{"compound": "ordered In0.25Ga0.75P0.75As0.25", "space_group": "Cm", "system": "Si incorporated on the P sublattice (Si_P) (site 2 of 4), 1 in 12", "method": "DFT-HSE06", "remark": "doubtful: it includes the strain energy of another functional's geometry", "substitution energy [eV]": 2.2}
{"compound": "rhombohedral Sb", "system": "substitutional Pd (Pd_Sb), 1 in 32", "method": "DFT-r2SCAN", "substitution energy [eV]": 0.3}
{"compound": "ThNa2Rb2O4", "space_group": "C2/m", "system": "Pb incorporated on the Na sublattice (Pb_Na), 1 in 6", "method": "r2SCAN+rVV10", "substitution energy [eV]": 1.4}
{"compound": "InNiRuZr", "space_group": "F-43m", "system": "Hf incorporated on the Zr sublattice (Hf_Zr), 1 in 8", "method": "TM", "remark": "doubtful: it includes the strain energy of another functional's geometry", "substitution energy [eV]": -0.1}
{"compound": "SiO2", "space_group": "P6322", "system": "Pt substituting for Si, 1 in 12", "method": "SCAN+rVV10", "remark": "doubtful: it includes the strain energy of another functional's geometry", "substitution energy [eV]": 11.7}
{"compound": "AgRuY2C", "space_group": "P4/mmm", "system": "Cd incorporated on the Ag sublattice (Cd_Ag), 1 in 6", "method": "PET-MAD-S 1.6 (machine-learned potential)", "substitution energy [eV]": -0.4}
{"compound": "HfZrTiN3", "space_group": "P-6m2", "system": "O substituting for N (next to 3 Hf, 2 N and 3 Ti), 1 in 24", "method": "DFT-PBEsol", "substitution energy [eV]": -1.7}
{"compound": "Pd20Te7", "space_group": "R-3", "system": "Pt substituting for Pd (site 3 of 4), 1 in 20", "method": "MACE-MPA-0 (machine-learned potential)", "substitution energy [eV]": 0.5}
{"compound": "cubic Mn7LaO12", "system": "Sn incorporated on the Mn sublattice (Sn_Mn) (4-fold site), 1 in 14", "method": "vdW-DF-C09", "remark": "doubtful: it includes the strain energy of another functional's geometry", "substitution energy [eV]": 1.8}
{"compound": "CrCoGe", "space_group": "P63/mmc", "system": "Al substituting for Ge, 1 in 12", "method": "r2SCAN+rVV10", "substitution energy [eV]": 0.0}
{"compound": "ScAu2AgGa2", "space_group": "P-3m1", "system": "Zr substituting for Sc, 1 in 6", "method": "DFT-PBEsol", "substitution energy [eV]": 0.5}
{"compound": "Zr2CuS4", "space_group": "I41/amd", "system": "Zn substituting for Cu, 1 in 4", "method": "optPBE-vdW", "substitution energy [eV]": -0.1}
{"compound": "Cr4VTe8", "space_group": "P-3m1", "system": "Ti substituting for Cr (8-fold site), 1 in 8", "method": "DFT-PBEsol", "substitution energy [eV]": -1.7}
{"compound": "Hf4N5", "space_group": "I4/m", "system": "P incorporated on the N sublattice (P_N) (4-fold site), 1 in 20", "method": "r2SCAN+SOC", "remark": "doubtful: it includes the strain energy of another functional's geometry", "substitution energy [eV]": 2.4}
{"compound": "B2 CoFe", "space_group": "Pm-3m", "system": "As substituting for Co, 1 in 16", "method": "BEEF-vdW", "remark": "doubtful: it includes the strain energy of another functional's geometry", "substitution energy [eV]": 0.9}
{"compound": "TiAl2", "space_group": "Cmmm", "system": "Si substituting for Al (site 1 of 3), 1 in 24", "method": "DFT-r2SCAN", "substitution energy [eV]": 0.0}
{"compound": "PtSn3S6Te2", "space_group": "Cm", "system": "Ga incorporated on the Sn sublattice (Ga_Sn) (next to 4 S and 2 Te), 1 in 12", "method": "DFT-HSE06", "remark": "doubtful: it includes the strain energy of another functional's geometry", "substitution energy [eV]": 0.2}
{"compound": "φ-AgIn2", "space_group": "I4/mcm", "system": "Ni substituting for In, 1 in 16", "method": "DFT (LDA)", "remark": "doubtful: it includes the strain energy of another functional's geometry", "substitution energy [eV]": 0.9}
{"compound": "Cs2Tl3Br5", "space_group": "C2/m", "system": "Zn substituting for Tl (6-fold site), 1 in 9", "method": "AM05", "substitution energy [eV]": 2.1}
{"compound": "Cu4FeS4", "space_group": "I-42m", "system": "Sn incorporated on the Fe sublattice (Sn_Fe), 1 in 4", "method": "DFT-PBEsol", "substitution energy [eV]": 1.9}
{"compound": "Mg14InBi", "space_group": "P-6m2", "system": "Li substituting for Mg (next to 1 Bi, 1 In and 10 Mg), 1 in 42", "method": "r2SCAN+rVV10", "substitution energy [eV]": -0.4}
{"compound": "Cu3SrO4", "space_group": "Pm-3n", "system": "Ga incorporated on the Cu sublattice (Ga_Cu), 1 in 12", "method": "optB88-vdW", "remark": "doubtful: it includes the strain energy of another functional's geometry", "substitution energy [eV]": -1.7}
{"compound": "ordered W0.75Mo0.25S1.75Se0.25", "space_group": "Pm", "system": "P incorporated on the S sublattice (P_S) (site 6 of 7), 1 in 28", "method": "PET-OMat-S (machine-learned potential)", "remark": "doubtful: it includes the strain energy of another functional's geometry", "substitution energy [eV]": 1.4}
{"compound": "AuCuF5", "space_group": "C2/c", "system": "O incorporated on the F sublattice (O_F) (next to 1 Au), 1 in 20", "method": "r2SCAN+D3(BJ)", "substitution energy [eV]": 2.6}